Calculations on rock salt GaTe in Fm$\bar{3}$m, #225 with HSE yield an electronic density of states near the Fermi level (within about 0.2 eV) of 0.387 states/eV per atom and a mean magnitude of the group velocity on the Fermi surface of 11.68 10⁵ m/s.

With GGA-PBEsol, we obtain for Ga$_3$B$_2$P$_3$Sb$_2$ in R3m, #160 an electronic density of states near the Fermi level (within about 0.2 eV) of 0.121 states/eV per atom.

Calculations on LaPdAuZn in R3m with GGA-PBEsol yield an electronic density of states near the Fermi level (within about 0.2 eV) of 0.493 states/eV per atom, a mean magnitude of the group velocity on the Fermi surface of 5.727 10⁵ m/s, an arithmetic mean of the Voigt and Reuss shear moduli of 31.72 GPa, a Young's modulus (Voigt–Reuss–Hill average) of 85.31 GPa, an elastic tensor component C$_{11}$ of 148.4 GPa and an elastic tensor component C$_{12}$ of 76.51 GPa.

With r²SCAN, we obtain for Ga$_3$B$_2$Bi$_5$ in I$\bar{4}$m2, #119 an electronic density of states near the Fermi level (within about 0.2 eV) of 0.109 states/eV per atom.